First-principles data

formula & symmetry & method & remark & formation energy from the elements [eV per atom] \\
\hline
HfGaAl & P4/nmm & r2SCAN+SOC & doubtful: it includes the strain energy of another functional's geometry & -0.45 \\